crystal  case  functional  remark  ¹⁷O quadrupole coupling constant (C_Q) [MHz]
melt-quenched amorphous InGaZnO<sub>4</sub> (quench rate 270 K/ps)  O atom (bonded to 2 In, 1 Ga and 1 Zn at 1.86 to 2.30 Å), pristine structure from quench run 5  HSE06 on r²SCAN geometries  such values missed their lab check; a learned potential made the glass  -2.08